r²SCAN predicts that diffusion of the Al self-interstitial along the Σ3 (112)[1-10] symmetric tilt grain boundary in CsCl-type RuAl (remark: not checked against measurements; the defect's lowest form includes an antisite, and might come apart) has a defect segregation energy with respect to bulk RuAl (negative = bound) of -0.84 eV.